Computed values

r2SCAN+rVV10 predicts that Ba6In5N (space group R-3c) (remark: the magnetic order is undecided) has a magnetic moment of 0.09 μB/atom.
hybrid DFT (HSE06) predicts that Bi2SnTe4 (space group R-3m) has a computed least direct gap of 0.79 eV and a computed band gap with spin-orbit coupling of 0.00 eV.
the study of a defect in HSE06 (with r2SCAN+rVV10's lattice and size correction) gives Fe on Sn's site in ZrSnO3 (space group R-3) a defect's donor level by HSE06, below the conduction-band bottom of 2.88 eV, a defect's acceptor level by HSE06, above the valence-band top of 2.70 eV and a defect's deepest level by HSE06, from the nearer band edge of 0.28 eV.
hybrid DFT (HSE06) gives tetragonal SrMg3SiN4 (space group I41/a, tetragonal) a computed least direct gap of 4.11 eV.
RPBE predicts that the orthorhombic UCrC2 (111) surface (space group Pnma, orthorhombic) has an adsorption energy of CO by RPBE of -1.69 eV.
r2SCAN+rVV10 predicts that rhombohedral In2HfBr6 (space group R-3, rhombohedral) has a density of 5.19 g/cm³, an energy above competing phases of 5 meV/atom and a cohesive energy of 3.56 eV/atom.
G0W0@r2SCAN predicts that KInO2 (space group R-3m) (start: r²SCAN) has a least direct gap by G0W0 from r2SCAN of 4.37 eV and an excess of the least direct gap over the band gap by G0W0 from r2SCAN of 0.13 eV.
DFT (r2SCAN) gives the orthorhombic Sm2Ir2Cd (101) surface (space group Immm, orthorhombic) a surface energy of 1.28 J/m2.
DFT (r2SCAN) predicts that monoclinic Zr5Bi (space group C2/m, monoclinic) has a formation energy of -0.11 eV/atom.
DFT (r2SCAN) predicts that orthorhombic ZnAlON (space group Pca21, orthorhombic) has a shear modulus of 82 GPa and a Young's modulus of 213 GPa.
vdW-DF3-opt2 predicts that trigonal CdSb4Te7 (space group P-3m1, trigonal) has a density of 6.52 g/cm³ and an energy above competing phases of 8 meV/atom.
r2SCAN+rVV10 predicts that the cubic Ce3TlO (110) surface (space group Pm-3m, cubic) has a surface energy of 1.24 J/m2.
r2SCAN+rVV10 gives the tetragonal BiScO4 (112) surface (space group I41md, tetragonal) a surface energy of 1.44 J/m2.
r2SCAN+rVV10 predicts that rhombohedral Ba2PdCu (space group R3m, rhombohedral) has a density of 5.11 g/cm³, an energy above competing phases of 14 meV/atom, a cohesive energy of 3.55 eV/atom and a states at Fermi level of 0.96 per eV per atom.
r2SCANh predicts that tetragonal Ba8Sr8ZrTi15O48 (space group I4mm, tetragonal) has a formation energy of -3.46 eV/atom.
DFT (r2SCAN) gives orthorhombic K2CuP (space group Cmcm, orthorhombic) a computed least direct gap of 1.39 eV.